Simulation summary

chd(ads) → cyclo[CH$_2$CHCHCHCHCH](ads) + H(ads) on Cl-precovered Ru(0001) (5.9 Cl per nm²), 1.02 nm² cell, chd: 1,3-cyclohexadiene
functional: harmonic transition-state theory on optB88-vdW//rev-vdW-DF2
remark: the same calculation in rev-vdW-DF2 missed its lab check on clean surfaces' barriers
log10 of the rate constant of the forward reaction in s⁻¹ at 200 °C: 11.6
log10 of the rate constant of the forward reaction in s⁻¹ at 300 °C: 11.8
log10 of the rate constant of the forward reaction in s⁻¹ at 400 °C: 12.0
300 °C reverse rate constant per site at unit coverages, log10(k/s⁻¹): 8.2

reaction Ir(EtCp)(chd)* → Ir(EtCp)* + chd* on Ir(100), chd: 1,3-cyclohexadiene
functional: harmonic transition-state theory on rev-vdW-DF2
remark: this method missed its lab check on barriers; an adsorbed state has a lower form, perhaps behind a barrier; a much lower path may exist; DFT didn't follow the whole path
log10 of the rate constant of the forward reaction in s⁻¹ at 200 °C: -13.7
log10 of the rate constant of the forward reaction in s⁻¹ at 300 °C: -9.1
log10 of the rate constant of the forward reaction in s⁻¹ at 400 °C: -5.9

surface reaction MoOCl$_3$_ads → MoCl$_3$_ads + O_ads on Mo(110) with 7.1 × 10¹⁴ cm⁻² of preadsorbed CH$_3$, A = 1.12 nm²
functional: harmonic transition-state theory on rev-vdW-DF2
remark: this method missed its lab check on clean surfaces' barriers; the layer rearranges into a higher form than its reference, and a lower one may exist; the saddle has no imaginary mode on a rigid slab; may be too fast, as any rise to the separated fragments isn't counted; further bonds break past the saddle
log10 of the rate constant of the forward reaction in s⁻¹ at 200 °C: 6.8
log10 of the rate constant of the forward reaction in s⁻¹ at 300 °C: 7.8
log10 of the rate constant of the forward reaction in s⁻¹ at 400 °C: 8.5

surface reaction Si$_2$H$_6$_ads → SiH$_3$SiH$_2$_ads + H_ads on Rh(211) with 5.6 × 10¹⁴ cm⁻² of preadsorbed Cl, A = 1.07 nm²
functional: harmonic transition-state theory on rev-vdW-DF2
remark: this method missed its lab check on clean surfaces' barriers; an adsorbed state may be short-lived; only a state on top of the layer, and a chemisorbed one may have been missed; it may split as it lands; the saddle has no imaginary mode on a rigid slab; the saddle is mainly another motion than the bond's breaking
log10 of the rate constant of the forward reaction in s⁻¹ at 200 °C: 10.8
log10 of the rate constant of the forward reaction in s⁻¹ at 300 °C: 10.9
log10 of the rate constant of the forward reaction in s⁻¹ at 400 °C: 11.1